Task: estimate the r2SCAN+D3(BJ) result for Sb2Se2Te (R-3m, no. 166).
Answer: a 4.114 Å, unit-cell edge length c 29.42 Å, calculated density 6.114 g/cc, mean nearest-neighbour (NN) spacing 2.874 Å and average interlayer spacing 9.805 Å
Experimentally, it has a = 4.105 Å (tetradymite type).

Task: estimate the DFT (PBEsol) result for TiSi3C4 (P-4m2, no. 115).
Answer: a 3.133 Å and unit-cell edge length c 8.990 Å

Q: What does DFT (PBEsol) give for Cl substituting for Te (site 4 of 5) in Mg2Zn3Te5 (R3m) (1 in 20)?
A: The a is 4.379 Å, the unit-cell edge length c is 53.92 Å, the avg. dopant–NN distance (4 neighbors) is 2.688 Å and the volumetric strain based on volume per atom is -0.442 %.

Q: What does DFT (PBE) give for Ag_Al in Cr3Si-type AlMo3 (substitution level 1/8)?
A: The a is 4.981 Å, the avg. dopant–NN distance (12 neighbors) is 2.812 Å and the volumetric strain based on volume per atom is 0.625 %.